monoclinic Sn$_3$WO$_6$(010) (space group C2/c)
functional: r2SCAN
ionization potential (IP): 5.28 eV

orthorhombic SrLa$_2$Al$_2$O$_7$(010) (space group Cmcm)
functional: r2SCAN
ionization potential (IP): 4.24 eV